Computed values

Task: estimate the rev-vdW-DF2 result for orthorhombic VWBC (space group Pmn21, No. 31) ((1,1) superlattice).
Answer: density of states within about 0.4 eV of the Fermi level 0.347 states/eV per atom

Q: What does PET-OMat-S (machine-learned potential) give for tetragonal LuScSe4 (space group P4mm, No. 99) ((3,3) superlattice)?
A: The formation energy is -1.36 eV per atom.

Task: estimate the r2SCAN result for orthorhombic ZrHfSi2 (space group Pmn21, No. 31).
Answer: volume 17.3 Å³ per atom

Task: estimate the r2SCAN result for TaMoRu2Si2 (space group Pmm2) (1 + 1 superlattice).
Answer: mean distance from Ta to its 14 nearest neighbours 2.816 Å